## LaSc3As4Se4 in Pm, +2.25% biaxial strain in the (010) plane
GW (G0W0@r2SCAN) results
computed minimum vertical band gap: 1.076 eV

## MgAl2O4 spinel in Fd-3m, No. 227, -1.5% (110) biaxial strain
r2SCANh results
computed minimum vertical band gap: 7.201 eV

## GeBr4 in I-42m, No. 121, under 3 GPa pressure
HSE06+D3 results
computed minimum vertical band gap: 4.048 eV

## CaIrO3-type Ga2O3 in Cmcm
r2SCAN results
computed minimum vertical band gap: 2.244 eV
observed: Ga2O3 (β, C2/m): smallest direct gap = 4.9 eV (ARPES)